DFT results

Formula, Functional, Calculated E_gap [eV], observed
B3 silver bromide, HSE06@PBE, 2.41, AgBr (Fm-3m): band gap = 2.71 eV (indirect)